First-principles data

When the reaction N-H* + Hf(NMe2)4 → N-Hf(NMe2)3* + HNMe2 (Hf(NMe2)4 = tetrakis(dimethylamido)hafnium) on aminated (001) facet of monoclinic HfO2 with bridge sites occupied by NH2 at 3.8 groups/nm² and OH at 3.8 groups/nm² (surface cell area 1.06 nm², p = 10 Pa) is calculated with transition-state theory on r2SCAN+rVV10 (remark: this method missed its lab check on sticking probabilities; crowded by its periodic images; the slab has a lower form; with estimated vibrations), the log10 of the net rate per site in s⁻¹ at 150 °C, ignoring competing reactions is 4.0, the log10 of the net rate per site in s⁻¹ at 250 °C, ignoring competing reactions is 2.6, the log10 of the net rate per site in s⁻¹ at 350 °C, ignoring competing reactions is 1.2 and the log10 of the net rate per site in s⁻¹ at 450 °C, ignoring competing reactions is 0.2.

When the reaction C9H22NO3Si* → C9H20O3Si + NH2* at a full inhibitor layer of (3-aminopropyl)triethoxysilane (bound by APTES → SiC9H22NO3* + H*; 1.7 per nm²) on amorphous Si3N4 with 4.3 NH2 and 4.3 NH per 100 Å² of surface (1.16 nm² of surface per supercell) is calculated with transition-state theory on rev-vdW-DF2//r2SCAN+rVV10 (remark: r2SCAN+rVV10 missed its lab check on layers' densities and losses; its edge-sharing tetrahedra may be unusually reactive; one patch of a glass that a learned potential made; the slab has a lower form), the log10 of the net rate per site in s⁻¹ at 150 °C, ignoring competing reactions is -18.8, the log10 of the net rate per site in s⁻¹ at 250 °C, ignoring competing reactions is -12.8, the log10 of the net rate per site in s⁻¹ at 350 °C, ignoring competing reactions is -8.8 and the log10 of the net rate per site in s⁻¹ at 450 °C, ignoring competing reactions is -5.8.

When the reaction AlCl3 → AlCl2* + Cl* at a full inhibitor layer of aniline (bound by aniline → C6H6N* + ½ H2; 5.4 per nm²) on bare Cu(111) (1.48 nm² cell, gas at 10 Pa) is calculated with transition-state theory on optB88-vdW//r2SCAN+rVV10 (remark: not checked against measurements; an inhibitor lifts off the surface, over an unknown barrier; from a constrained structure, not a true saddle; includes a rearrangement of the surface; the product can fall back, so it assumes a further step that takes 1 s; the top may be a constrained point on the way into the layer; with estimated vibrations), the log10 of the net rate per site in s⁻¹ at 150 °C, ignoring competing reactions is -5.6, the log10 of the net rate per site in s⁻¹ at 250 °C, ignoring competing reactions is -6.8 and the log10 of the net rate per site in s⁻¹ at 350 °C, ignoring competing reactions is -7.6.

We ran transition-state theory on rev-vdW-DF2//r2SCAN+rVV10 on the reaction [C4H9O3P]H* + Hf(MeCp)2Me(OMe) → [C4H9O3P]Hf(MeCp)2(OMe)* + CH4 (Hf(MeCp)2Me(OMe) = methoxo(methyl)bis(methylcyclopentadienyl)hafnium) at a full inhibitor layer of butylphosphonic acid (bound by BuPO3H2 + OH* → PC4H10O3* + H2O; 3.4 per nm²) on a-SiO2 (4.1 OH/nm²) (surface cell area 1.45 nm², p = 10 Pa) (remark: not checked against measurements; a spectator ligand has slipped on or left its metal; from a constrained structure, not a true saddle; one patch of a glass that a learned potential made; the separated products may be too high; the slab has a lower form; the top may be a constrained point on the way into the layer; with estimated vibrations) and found that its log10 of the net rate per site in s⁻¹ at 150 °C, ignoring competing reactions is -12.3, its log10 of the net rate per site in s⁻¹ at 250 °C, ignoring competing reactions is -10.5 and its log10 of the net rate per site in s⁻¹ at 350 °C, ignoring competing reactions is -9.3.